When the (110) surface plane of intermetallic Y₄Au₅In in #123 (10.0 Å film) is calculated with HSE03, the density of states N(E) averaged over approximately EF ± 0.2 eV is 0.646 states/eV per atom.
When the (110) surface plane of Ru₂GeSi in #225 (6.3 Å film) is calculated with HSEsol, the density of states N(E) averaged over approximately EF ± 0.2 eV is 0.402 states/eV per atom.
We ran HSE06 on the (010) surface plane of intermetallic Ta₁₁Nb in #65 (20.9 Å film) and found that its density of states N(E) averaged over approximately EF ± 0.2 eV is 1.006 states/eV per atom.
When the (010) surface plane of intermetallic TaNbNi in #70 (8.4 Å film) is calculated with HSE06, the density of states N(E) averaged over approximately EF ± 0.2 eV is 0.659 states/eV per atom.
When hafnium titanium nitride (Hf₂TiN₂) in #12 is calculated with MS1, the density of states N(E) averaged over approximately EF ± 0.2 eV is 0.383 states/eV per atom.
When a (100)-cut slab of intermetallic Y₂Ni₂Sn (about 7 Å thick (on the ordered crystal's own axes), with Pt for the outermost Ni) is calculated with PBEsol, the density of states N(E) averaged over approximately EF ± 0.2 eV is 0.645 states/eV per atom.
We ran optB86b-vdW on intermetallic Sc₂Cu₂In in #127 and found that its density of states N(E) averaged over approximately EF ± 0.2 eV is 0.788 states/eV per atom.
We ran PBEsol on the (101̄0) surface plane of intermetallic UHg₂ in #191 (13.2 Å film) and found that its density of states N(E) averaged over approximately EF ± 0.2 eV is 1.852 states/eV per atom, its spin polarisation near the Fermi level is 58.05 % and its largest single-site spin moment (m_max) is 2.704 μ_B.